Computed values

CuHfNi2 (#119)
functional: DFT-r2SCAN
mean density of states in a window of roughly ±0.2 eV centred on EF: 0.281 states/eV per atom
Fermi-surface average of vF: 5.706 10⁵ m/s
direction-averaged ωp: 4.495 eV
Drude plasma frequency for light polarized in the basal plane: 4.891 eV
⟨ρλ⟩ (orientational average): 15.16 10⁻¹⁶ Ω m²
bulk resistivity × MFP, basal plane: 12.76 10⁻¹⁶ Ω m²

Al4P5Sc (#82), at the lattice parameters of ScAl4As5
functional: SevenNet-l3i5 (machine-learned potential)
remark: without LO-TO splitting
maximum zone-center phonon frequency (no LO-TO splitting): 342 cm^-1

CrB-type GeY, -3.6% strain applied along the [100] axis
functional: PET-OMat-S (machine-learned potential)
strain energy: 9.576 meV/atom
axial stress under uniaxial loading (tensile positive): -3.542 GPa

CuAgV2O6 (R3)
functional: DFT-PBEsol
effective mass of electrons: 1.92 mₑ